r2SCAN+SOC predicts that hole transport in OsSbTe (space group P21/c) (remark: The undoped crystal's own electrons and holes change the coefficient by 10 μV/K or more up to 10¹⁹ per cm³ at 900 K, and the second set's often at heavier doping and lower temperature too. Those values hang on the gap, and on giving electrons and holes the same relaxation time. r2SCAN usually makes a gap too narrow. HSE06 gives these bands a gap of 1.34 eV) has a thermoelectric power at 300 K and a carrier density of 1e+18 cm⁻³ of 620 μV/K, a thermoelectric power at 300 K and a carrier density of 1e+19 cm⁻³ of 423 μV/K, a thermoelectric power at 300 K and a carrier density of 1e+20 cm⁻³ of 235 μV/K and a thermoelectric power at 300 K and a carrier density of 1e+21 cm⁻³ of 95 μV/K. r2SCAN gives IrNa3O4 (space group Cmmm) (calculated at 600 K) a lattice thermal conductivity (κl) along [100] of 2.1 W/m-K, a κph ∥ b of 2.5 W/m-K and a c-axis phonon thermal conductivity kph of 6.8 W/m-K. r2SCAN predicts that Ta2Te3 (space group C2/m) has a Fermi velocity vF (rms) of 0.29 ×10⁶ m/s, an ω_log of 9.0 meV, an α²F(ω)/ω-weighted RMS phonon energy of 12 meV, a λ⟨(ħω)²⟩ of 66 meV², a phonon energy at which the cumulative electron-phonon coupling λ(ω) reaches half its total of 9.0 meV and a highest phonon energy ħω_max of 27 meV. r2SCAN+U gives double perovskite TiCoLa2O6 (calculated at 600 K) a 50% thermal conductivity accumulation frequency of 53 cm⁻¹ and a 90% thermal conductivity accumulation frequency of 196 cm⁻¹.